Calculated properties

With DFT-PBEsol, we obtain for N atoms randomly occupying interstitial sites in hexagonal Ru (space group No. 194) (defect-to-lattice-site ratio 3.1:100) an RMS atomic displacement from lattice sites of 0.06 Å, a largest principal strain against the perfect crystal at equal volume (in any cell, uncertain by up to 2 points) of 0.1 % and a mean coordination number (CN) of an interstitial with Ru atoms of 6. With DFT-PBEsol, we obtain for aluminum atoms randomly occupying nickel lattice sites in trigonal Ni2Al3 (space group No. 164) (concentration 15% on the nickel sublattice, 6.0 per 100 sites overall) an RMS atomic displacement from lattice sites of 0.15 Å and a largest principal strain against the perfect crystal at equal volume (in any cell, uncertain by up to 2 points) of 0.6 %. With DFT-PBEsol, we obtain for randomly placed Si vacancies in TiSi (space group Pnma) (3.1 per 100 lattice sites, or 6% of the Si sites) an RMS atomic displacement from lattice sites of 0.05 Å and a largest principal strain against the perfect crystal at equal volume (in any cell, uncertain by up to 2 points) of 0.5 %. With DFT-PBEsol, we obtain for randomly distributed Ta vacancies in trigonal Ta2N (space group No. 164) (concentration 9% on the tantalum sublattice, 6.1 per 100 sites overall) an RMS atomic displacement from lattice sites of 0.07 Å and a largest principal strain against the perfect crystal at equal volume (in any cell, uncertain by up to 2 points) of 0.9 %. With DFT-PBEsol, we obtain for anti-site disordering in tetragonal Al3Nb (space group No. 139) (tetragonal D022, degree of long-range order 0.89 on a scale from 0 for random to 1 for ordered) an RMS atomic displacement from lattice sites of 0.05 Å and a largest principal strain against the perfect crystal at equal volume (in any cell, uncertain by up to 2 points) of 1.2 %. Calculations on phosphorus atoms randomly occupying iridium lattice sites in cubic Ir (space group No. 225) (defect-to-lattice-site ratio 12.0:100) with DFT-PBEsol (remark: many defects may have changed form on relaxing; not fully relaxed) yield an RMS atomic displacement from lattice sites of 0.31 Å and a largest principal strain against the perfect crystal at equal volume (in any cell, uncertain by up to 2 points) of 0.8 %. Calculations on molybdenum atoms randomly occupying hafnium lattice sites in cubic HfN (space group No. 225) (concentration 6% on the hafnium sublattice, 2.9 per 100 sites overall) with DFT-PBEsol yield an RMS atomic displacement from lattice sites of 0.04 Å and a largest principal strain against the perfect crystal at equal volume (in any cell, uncertain by up to 2 points) of 0.2 %. With DFT-PBEsol, we obtain for randomly distributed Si vacancies in orthorhombic PtSi (space group No. 62) (concentration 6% on the silicon sublattice, 3.0 per 100 sites overall) (remark: the perfect host distorts too; part may come from the host's own distortion) an RMS atomic displacement from lattice sites of 0.07 Å and a largest principal strain against the perfect crystal at equal volume (in any cell, uncertain by up to 2 points) of 1.9 %.